First-principles data

formula	space group	case	theory	remark	result
gaseous Ge(NH2)4	-	name: tetraaminogermane	ωB97X-D3(BJ)	-	net atomic charge of germanium in the Hirshfeld scheme 0.53 e; Hirshfeld charge on each NH2 ligand -0.13 e
GaAs	F-43m	ordered alloy formed by replacing 1 out of every 8 Ga atoms with Be, neutral Ga7BeAs8 cell of symmetry F-43m, in tension along [111], other stresses relaxed	r²SCAN	-	transverse strain ε_[1-10] under an applied tensile strain of 13.1% -1.9 %; transverse strain ε_[1-10] under an applied tensile strain of 13.7% -1.9 %; transverse strain ε_[1-10] under an applied tensile strain of 15% -1.9 %; transverse strain ε_[1-10] under an applied tensile strain of 17.5% -1.9 %
Dy2O3	Ia-3	magnesium at an interstitial site (Mg_i)	r²SCAN	this charge state isn't settled	Mg–O nearest-neighbour bond length for charge -1 2.08 Å
diamond cubic Si	Fd-3m	C on Si's site next to interstitial C, charge 0, D2d symmetry	r²SCAN	the ground state's spin is unsure	carbon–carbon bond distance in the defect centre (cell of 64 sites, Brillouin zone sampled at one point) 1.429 Å; total magnetic moment (spin contribution) 2 μB
a-InGaZnO (In:Ga:Zn = 3:1:2)	-	O atom (bonded to 2 In and 1 Zn; 3.84 Å from the defect) at interstitial H (charge -1; as H on metal; nearest metals Zn at 1.8 Å, In at 1.8 Å, Ga at 2.3 Å, Zn at 2.6 Å and In at 3.5 Å)	HSE06 on r²SCAN geometries	such values missed their lab check; a learned potential made the glass; usually not the lowest form at this charge	¹⁷O quadrupolar coupling constant C_Q 5.22 MHz
single Rh adatom at an A-type step on Rh(111) with Sn in every other edge site	-	-	r²SCAN+rVV10	the slab's magnetism may be an artefact; the added element's arrangement is assumed	adatom energy at the step bottom relative to the terrace -1.233 eV
aqueous conversion of [Ba(C2O4)(H2O)8] (tricapped trigonal prismatic, singlet, ligand bound by 1 carboxyl O) to [Ba(C2O4)(H2O)5] (capped trigonal prismatic, singlet, ligand bound by 2 carboxyl O)	-	balanced by liquid water; ligand, in any protonation state: oxalate	LC-ωPBE-D3(BJ)/SMD//B3LYP-D4 with no outer waters	not checked against measurements	standard Gibbs energy change at 25 °C -26.7 kJ/mol
NH2NH(ads) → NH2(ads) + NH(ads) on Ru(10-15)	-	-	rev-vdW-DF2	-	length of the breaking N-N bond at the TS 1.97 Å; imaginary frequency of the transition state (magnitude, rigid slab) 433 1/cm; Bader charge on the adsorbate in the transition state (net) -0.58 e; ZPVE correction to the forward barrier height -0.13 eV
dissociative electron attachment to gas-phase RuF3(NH2) yielding RuF2(NH2)⁻ + F	-	-	ωB97M-V//ωB97X-D3(BJ)	not checked against measurements; a ground state's spin is unsure	thermochemical reaction threshold ΔE(0 K) 1.32 eV
a-InGaZnO (In:Ga:Zn = 2:2:1)	-	O atom (bonded to 2 Ga and 1 Zn; 1.70 Å from the defect) at interstitial H (charge +1; as a hydroxyl; nearest metals Zn at 2.3 Å, Zn at 2.5 Å, In at 2.7 Å, Ga at 2.9 Å and Ga at 3.0 Å)	HSE06 on r²SCAN geometries	such values missed their lab check; a learned potential made the glass; includes a lasting rearrangement of the glass	¹⁷O quadrupolar coupling constant C_Q -3.74 MHz
HfO2(-111) (monoclinic, hydroxylated, 2.3 terminal OH + 2.3 bridging OH + 2.3 H2O per nm²)	-	-	PBEsol ΔSCF on r²SCAN+rVV10 geometries	its lab check passed, but had no case like this; its calibration, in a metal, may not carry over	vacuum-referenced Hf 4f7/2 XPS binding energy of the interior component at a depth of roughly 5 Å (calibrated to a single measured peak) 20.50 eV
hydroxylated wurtzite ZnO(0001), with 5.6 bridging OH per nm²	-	C atom (in C2H5O3Zn; bonded to 2 H, C and Zn) of the adsorbed product of the step O-ZnEt* + O3 → O-Zn(CH2CH2-OOOH)* (earlier: ZnEt2 binds at O-H and loses Et as C2H6), coverage 0.92 per nm²	HSE06 ΔSCF on r²SCAN+rVV10 geometries	its lab check passed, but had no case like this; the slab has an unscreened polarization field; the slab's own field lowers the top's lines by roughly 0.2 eV against the substrate's; the product may have lower forms	E_B(C 1s) (adsorbate-free surface E_vac = 0, calibrated to one experimental line) 287.37 eV
van der Waals heterostructure of monolayer ZrS2 on polar monolayer Ga2Se3 (α-In2Se3 structure)	-	1×1 on 1×1 cells, the polar layer strained to fit, the polar layer's dipole towards ZrS2, which lies on its fourfold side	optB86b-vdW	not checked against measurements; rough, as the gap is nearly or fully closed	interlayer binding energy per unit area 23.25 meV/Å²; vertical separation between the closest atomic planes of neighboring layers 3.000 Å
extra H atom at the dangling bond of a Si atom bound to three C atoms near the interface of SiO2 on the (0001) and (000-1) faces of 4H-SiC	-	0.8 Å into the 4H-SiC from interface 1, the Si face, (0001), of 4H-SiC against SiO2	r²SCAN	one site in one model; a lower structure may be missing; the same calculation in HSE06 missed its lab check	dissociation energy for release of a free H atom, defect charge q = 0 in both initial and final states 3.64 eV; binding energy of H relative to the gas-phase atom (Fermi energy at the valence-band maximum of 4H-SiC, positive if favourable) 2.38 eV; H binding energy E_b (free-atom reference, positive if bound, E_F at 4H-SiC midgap) 3.64 eV; H binding energy E_b (free-atom reference, positive if bound, E_F at the 4H-SiC CBM) 3.64 eV
unsupported 7-cation-layer ZrO2 (110) slab cleaved from the monoclinic P21/c phase	-	bare	HSE06 on r²SCAN+rVV10 geometries	not checked against measurements; the k-mesh can miss a band edge	ionization potential (IP) at the face with the higher vacuum level 6.40 eV; depth of the valence band maximum below the lower of the two surface vacuum levels 6.34 eV; higher-vacuum-level-side electron affinity 1.58 eV; electron affinity χ at the face with the lower vacuum level 1.52 eV; calculated E_g (counting any surface states) 4.8 eV
a-InGaZnO (In:Ga:Zn = 1:1:4)	-	O atom (bonded to 4 Zn; 3.50 Å from the defect) at interstitial H (charge -1; as H on metal; nearest metals In at 1.8 Å, In at 2.0 Å, Zn at 3.0 Å, Zn at 3.0 Å and Zn at 3.2 Å)	r²SCAN	not checked against measurements; a learned potential made the glass; usually not the lowest form at this charge; includes a lasting rearrangement of the glass; without the cell's charged background, about 0.2 eV higher per unit of positive charge; with the core hole its sign may differ	initial-state ΔBE(O 1s) vs. the O mean in the defect-free film 0.77 eV; initial-state O 1s core-level binding energy shift relative to the same atom in the defect-free structure -0.02 eV
a-SiO2 slab with 4.1 surface OH per nm²	-	reaction O-H* + Mo(NMe2)4 → O-Mo(NMe2)3* + HNMe2 (Mo(NMe2)4 = tetrakis(dimethylamido)molybdenum) at a full inhibitor layer of acetic acid (bound by AcOH + OH* → C2H3O2* + H2O; 3.4 per nm²), 1.45 nm² cell	r²SCAN+rVV10	not checked against measurements; from a constrained structure, not a true saddle; one patch of a glass that a learned potential made; the slab has a lower form	E_TS − E(separated reactants) 0.25 eV; surface reaction barrier starting from the adsorbed state 1.01 eV
InGaZnO4 in the amorphous phase	-	O atom (bonded to 3 In and 1 Zn; 2.75 Å from the defect) at an O vacancy (charge 0; the missing O was bonded to 2 In and 2 Zn; nearest metals In at 1.7 Å, Zn at 1.8 Å, In at 2.4 Å, Ga at 3.0 Å and Zn at 3.5 Å)	r²SCAN	such values missed their lab check; a learned potential made the glass; includes a lasting rearrangement of the glass	¹⁷O quadrupolar coupling constant C_Q 3.92 MHz; electric field gradient asymmetry parameter 0.87
β-Si3N4(0001), surface coverage 6.0 NH2 nm⁻² and 6.0 NH nm⁻²	-	reaction N-H* + Si2Cl6 → N-SiCl3* + SiHCl3 (first ligand exchange; SiCl3 = trichlorosilyl), 1.50 nm² cell	rev-vdW-DF2//r²SCAN+rVV10	not checked against measurements; other bonds change too	pre-reaction adsorption energy, negative when bound -0.72 eV
amorphous Ga-Zn oxide (Ga:Zn = 1:2)	-	Ga atom (bonded to 4 O at 1.82 to 1.89 Å), defect-free, quenched sample 2	r²SCAN	such values missed their lab check; a learned potential made the glass	C_Q(⁷¹Ga) -10.9 MHz; electric field gradient asymmetry parameter 0.59
zinc blende AlAs	F-43m	hydrogen-on-arsenic substitution (H_As), charge +2, H relaxed off the site, no free-carrier scattering	HSE06 (partly with r²SCAN force constants) + T-matrix and Boltzmann transport	the same calculation in r2SCAN missed its lab check on dopants that give free carriers; the defect's scattering is probably a little low	n_defect for a 10% reduction in κ_L at 300 K 1.8e+18 cm⁻³; n_defect for a 50% reduction in κ_L at 300 K 2.2e+19 cm⁻³
amorphous In-Ga-Zn oxide (In:Ga:Zn = 1:3:6)	-	Ga atom (bonded to 4 O and 1 H; to 4 O without the defect; 1.90 Å from the defect) at an O vacancy holding one H (charge -1; as H on metal; the missing O was bonded to 2 Ga and 2 Zn; nearest metals Ga at 1.3 Å, Zn at 1.8 Å, Zn at 2.0 Å, Zn at 3.1 Å and Ga at 3.6 Å)	LAK on r²SCAN geometries	such values missed their lab check; a learned potential made the glass; metals trap two of the electrons, and in HSE06 such forms are almost never as stable as charge +1; includes a lasting rearrangement of the glass	C_Q(⁷¹Ga) 13.9 MHz
bare TiSi2 (001) substrate (C54 phase)	-	surface Si atom (bonded to 2 Si and 3 Ti, and to F of the adsorbate; level with the adsorbate-free surface's top heavy atom; one of 2 alike) beside reacted octafluorocyclobutane (split into F (on Ti), C4F5 (on Ti) and 2 × F (on Si and Ti)), coverage 0.64 per nm²	r²SCAN ΔSCF on r²SCAN+rVV10 geometries	its lab check passed, but had no case like this; the thin slab distorts; the surface is metastable, as it has a lower form; other products may be lower	Si 2p3/2 BE (vs. E_F, one-point calibration to experiment) 100.01 eV; Si 2p3/2 CLS relative to the substrate component 1.04 eV; Si 2p3/2 core-level shift excluding final-state screening, relative to the same line of the substrate 1.04 eV; final-state contribution to the Si 2p3/2 core-level shift relative to the substrate peak 0.00 eV
pre-reaction complex of the gas-phase reaction MoOF4 + Si(OSiH3)3 → MoOF3 + SiF(OSiH3)3	-	doublet; second reactant: a molecular model of an E′ centre, which is a threefold Si with an unpaired electron; surface modeled: silica	r²SCAN-D4//ωB97X-D3(BJ)	not checked against measurements	H − H(separated reactants) at 298 K -49.9 kJ/mol